Simulation summary

LAK on r2SCAN geometries run on low-density non-crystalline InGaZnO4 (mass density 5.53 g/cm³), Ga atom (bonded to 4 O at 1.78 to 1.90 Å), pristine, quenched model 5 (remark: such values missed their lab check; a learned potential made the glass) finished: ⁷¹Ga C_Q = 18.1 MHz